## SnSi3O8 [P1]
MACE-MPA-0 (machine-learned potential) results
wavenumber of the lowest-lying optical phonon at the Brillouin zone centre (negative if imaginary): 62.49 1/cm

## Ga4NP3 [P-4m2], +6.75% shear strain between [100] and [001]
GGA-PBE results
wavenumber of the lowest-lying optical phonon at the Brillouin zone centre (negative if imaginary): 83.01 1/cm

## Cd2HgS2Se [P3m1], -0.8% biaxial strain in the (0001) plane
PET-OMAD-S (machine-learned potential) results
wavenumber of the lowest-lying optical phonon at the Brillouin zone centre (negative if imaginary): 23.99 1/cm

## Cd6SSe2Te3 [P3m1]
PET-OMat-S (machine-learned potential) results
wavenumber of the lowest-lying optical phonon at the Brillouin zone centre (negative if imaginary): 18.90 1/cm